Formula, Symmetry, System, Theory, Calculated E_g [eV], experiment
In3Sc, Fm-3m, -, HISS, 0.00, -
ordered Sc0.75Al0.25N, I4/mmm, -1% biaxial strain in the (001) plane, DFT (PBEsol), 0.25, -
Cs2TaSI5, I4mm, -, DFT (PBEsol), 0.81, -
AlIn3Sc2N6, C2/m, -, r2SCAN+D3(BJ), 2.39, -
Zn3MoN4, Pmn21, -3% biaxial strain in the (001) plane, r2SCAN0, 4.18, -
LaBN2, R-3m, -, DFT (PBEsol), 2.66, -
VGa3O7, R3m, +2% biaxial strain in the (11-20) plane, sX-LDA, 4.95, -
Ag5Rb, P6/mmm, -, HSE06 hybrid DFT, 0.00, -
ordered Hf0.5Ti0.5O2, Pmn21, -, HSEsol, 3.01, "Hf0.5Ti0.5O2 (orthorhombic, Pbcn): optical gap = 3.42 eV (film, annealed, indirect allowed transition, XPS Hf:Ti 0.38:0.62, optical absorption)"
Heusler AlIr2Mn, Fm-3m, -, PBEsol+DMFT, 0.00, -
La2CdSiO6, R-3, -, HSE06 hybrid DFT, 5.51, -
ordered Ga0.5Al0.5N, Pmn21, "-4.5% biaxial strain in the (001) plane, other dimensions held", DFT (PBEsol), 3.26, -
Ga2In3P3As2, Imm2, -1% biaxial strain in the (001) plane, HSE06 hybrid DFT, 1.18, -
SrSnSeO6, P312, on the lattice of SrSnTeO6, PBE0-1/3, 5.37, -
AsOF, R-3m, -, DD-r2SCANH, 5.28, -
CuGeSiP3, Cm, -, DFT (PBEsol), 0.00, -